Simulation summary

| formula | case | method | remark | quadrupole coupling C_Q of ¹⁷O [MHz] | field-gradient asymmetry η |
|---|---|---|---|---|---|
| low-density amorphous InGaZnO4 (5.53 g/cm³) | O atom (bonded to 2 In and 2 Zn; 3.65 Å from the defect) at an O vacancy holding two H (charge 0; as two H on metals; the missing O was bonded to 3 In and 1 Ga; nearest metals Ga at 1.9 Å, In at 2.3 Å, In at 2.4 Å, In at 2.8 Å and In at 3.6 Å) | r²SCAN | such values missed their lab check; a learned potential made the glass; includes a lasting rearrangement of the glass | -1.93 | 0.29 |